| Crystal | Symmetry | Functional | Remark | Energy of mixing from Si4CGe3 and Si4CSn3 in the Pmm2 structure [meV/atom] |
|---|---|---|---|---|
| ordered Si4Sn1.5Ge1.5C | C2 | DFT (LDA) | doubtful: it includes the strain energy of another functional's geometry | 20.10 |